First-principles data

At the r²SCAN+rVV10 level, Cu2HgSe3SnTe (Cm) shows a real part of the relative permittivity at 633 nm of 7.6 and an imaginary part of the dielectric function at 633 nm of 6.5.
According to r²SCAN, Zr2CuZn3 (P63/mmc) has a real part of the relative permittivity at 633 nm of -4.9 and an imaginary part of the dielectric function at 633 nm of 17.
According to r²SCAN, Al2RhTa (P4/mmm) has a real part of the relative permittivity at 633 nm of 0.80 and an imaginary part of the dielectric function at 633 nm of 24.
According to r²SCAN, Pd14ScTa (P4/mmm) has a real part of the relative permittivity at 633 nm of -3.0 and an imaginary part of the dielectric function at 633 nm of 32.
At the r²SCAN level, Ag2Au8Ca (C2/m) shows a real part of the relative permittivity at 633 nm of -14 and an imaginary part of the dielectric function at 633 nm of 8.3.
At the r²SCAN level, Ti4Rh5In (P4/mmm) shows a real part of the relative permittivity at 633 nm of 5.4 and an imaginary part of the dielectric function at 633 nm of 17.
According to r²SCAN, Ir6Mg5W (Immm) has a real part of the relative permittivity at 633 nm of 3.1 and an imaginary part of the dielectric function at 633 nm of 22.
At the r²SCAN level, BiCa3Pd12 (P4/mmm) shows a real part of the relative permittivity at 633 nm of -1.8 and an imaginary part of the dielectric function at 633 nm of 23.
According to r²SCAN, CuOSc2Zr (P4/mmm) has a real part of the relative permittivity at 633 nm of 0.75 and an imaginary part of the dielectric function at 633 nm of 19.
At the r²SCAN level, CdGdSn2 (P4/mmm) shows a real part of the relative permittivity at 633 nm of -9.3 and an imaginary part of the dielectric function at 633 nm of 17.
At the r²SCAN level, CaCuMg3 (Cmmm) shows a real part of the relative permittivity at 633 nm of -19 and an imaginary part of the dielectric function at 633 nm of 11.
According to r²SCAN+rVV10, IrRbRhSb2 (I-4m2) has a real part of the relative permittivity at 633 nm of 8.9 and an imaginary part of the dielectric function at 633 nm of 15.